| formula | space group | functional | formation energy [eV per atom] |
|---|---|---|---|
| Ca2ThMoO6 | P21, #4 | r2SCAN+U | -3.18 |
| HfCo3B2 | R-3m, #166 | r²SCAN | -0.50 |
| Ca3As2 | P-4m2, #115 | r2SCAN+rVV10 | -1.30 |
| Ca7Bi2S10 | R-3m, #166 | r2SCAN+rVV10 | -1.94 |
| BaFe2Ge2 | I4/mmm, #139 | r²SCAN | -0.23 |
| Co2OsSi | F-43m, #216 | r²SCAN | -0.11 |
| Lu8B18O27Cl24 | P31m, #157 | r2SCAN+rVV10 | -2.56 |
| double perovskite Sr2AlTaO6 | Fm-3m | r²SCAN | -3.37 |